Calculated properties

In2PbF4 (I4/mmm), free-standing 2D crystal, 4-layer-thick film
functional: r2SCAN
calculated VBM–CBM gap: 1.13 eV

SrRhGeSi2 (I4mm)
functional: HSE12
density of states within about 0.4 eV of the Fermi energy: 0.309 states/eV per atom

Ba3Pd2Ge4, (110) film, about 8 Å thick (on the ordered crystal's own axes), with Pt for the outermost Pd
functional: HSE06
calculated VBM–CBM gap: 0.00 eV

TaCrN (P31m), (10-10) surface, 17.5 Å film
functional: r2SCAN
remark: doubtful: a missing or small moment may come from starting with too little spin, or none
surface formation energy: 2.62 J/m²

GeSe, Al_Ge center in a sheet, 6.25% Al substitution
functional: HSE06
remark: doubtful
ionization potential: 5.10 eV

ordered In0.6Al0.4As0.2Sb0.8(100) surface (I-4m2), 6.7 Å thick
functional: HSE06
surface formation energy: 0.52 J/m²

ordered Cd0.125Zn0.875O (Pmm2), V_O[0] center (site 2 of 5), 32-atom simulation cell, with respect to the elemental phases
functional: r2SCAN+D3(BJ)-ATM
defect formation energy: 4.19 eV

HfW2MoSi7As (Amm2), closely spaced impurity pair
functional: r2SCAN-L
density of states within about 0.4 eV of the Fermi energy: 0.273 states/eV per atom

K2Ni3S4(010) surface (Fddd), 5.0 Å thick
functional: r2SCAN
mean nearest-neighbor separation: 2.339 Å
vertical distance between the film's topmost and bottommost nuclei: 3.581 Å
shortest interatomic contact: 2.093 Å

Be2AsN3 (Cmc21)
functional: HSE06
average volume per atom: 8.5 Å³/atom

CaMg14Zr (P4/mmm)
functional: r2SCAN
length of lattice vector a: 6.498 Å
unit cell dimension c: 8.888 Å

beta-Mn3Al9Si, vanadium-on-Mn substitution, 1 out of 6
functional: r2SCAN
length of lattice vector a: 7.478 Å
unit cell dimension c: 7.744 Å
average bond length at the dopant site (12 nearest neighbors): 2.607 Å
relative change in mean atomic volume: 1.322 %

ordered Hf0.25Zr0.75Sb0.5As0.5 (P3m1), O_i[0] center, 32-atom simulation cell, with respect to the elemental phases
functional: MACE-MPA-0 (machine-learned potential)
defect formation energy: -2.16 eV

MgMnBi2S4Cl2 (C2/m), V_Cl[0] center, 30-atom supercell
functional: PBEsol+DMFT
remark: not the ground state
max. long-lived d moment (PM state): 4.794 μB
instantaneous d-shell moment (maximum over sites): 4.816 μB

Cu11Sb3 (Pm), V_Cu[0] center (site 2 of 11), Cu-rich limit, 28-atom supercell
functional: HSE06
remark: doubtful: it includes the strain energy of another functional's geometry
defect formation energy: 0.04 eV

La3Ag3Ga6AlIn2 (F222)
functional: r2SCAN
density of states within about 0.4 eV of the Fermi energy: 0.263 states/eV per atom
enthalpy of mixing ΔH_mix from the I-4m2 end members LaAgGa2Al and LaAgGa2In: 0.325 meV atom⁻¹